Within RPBE, interstitial C at an asymmetric Σ75 (3 -4 0)/(2 -11 10) GB in fcc Ir, 52.2° (site ranked 2 of 160 from the most stable by a learned potential, 0.9 solute atoms per nm²) (remark: not checked against measurements) is found to have a segregation energy vs. lowest-energy bulk site in Ir (E_seg < 0: bound) of -1.59 eV.